Formula & Method & Remark & Schottky barrier Φ$_{n}$ [eV] & Schottky barrier Φ$_{p}$ [eV] \\
\hline
LaSi/Ga$_{2}$AsP(110) interface & r2SCAN with HSE06 band edges & this method failed a lab check: a barrier's change between two contacts on one III–V crystal; this method failed a lab check: a barrier's change between two nitrides or other such compounds on Si or Ge & 0.970 & 0.838 \\
P63/mmc Mg(10-10) on P-62m NaO(0001) & r2SCAN+rVV10 with HSE06 band edges & this method failed a lab check: a barrier's change between two metals on one substrate & 1.14 & 2.84 \\
cubic TiN(100)/rhombohedral RbHoS$_{2}$(10-14) Schottky contact & r2SCAN+rVV10 with HSE06 band edges & this method failed a lab check: a barrier's change between two metals on one substrate; 4f levels left out & 0.519 & 2.64 \\
cubic SmRh(100)/monoclinic Gd$_{3}$BiO$_{3}$(20-1) Schottky contact & r2SCAN+rVV10 with HSE06 band edges & this method failed a lab check: a barrier's change between two metals on one substrate; 4f levels left out & 0.951 & -0.329 \\